| crystal | system | method | remark | result |
|---|---|---|---|---|
| h-BN-like ZnO with 8.33% Co substitution on the cation sublattice, layers constrained to be planar | stress-free, one quasi-random Zn44Co4O48 cell | r²SCAN | not checked against measurements | lattice constant a 3.419 Å; lattice constant c 4.464 Å |
| aqueous Al-N scission with F⁻ as the etching species (Al(NH$_{2}$)$_{2}$(NH$_{3}$)-NHAl(NH$_{2}$)$_{2}$(NH$_{3}$) cluster for AlN) | 3 further explicit waters, etchant at 1 mol/L, an alternative to the lowest path found, a path on which the metal first binds the new group | PBE0-D3(BJ)/SMD//B3LYP-D4 | this method missed its lab check; the metal has fewer neighbors than in many solids, so may react far more easily than its film; the metal may hold too few waters; ωB97M-V's barriers on metals are below measured ones; forms with a further bridge, which can be much lower, were left out | Gibbs energy barrier at 25 °C (largest rise from the reactants or any minimum reached first) 66.7 kJ/mol |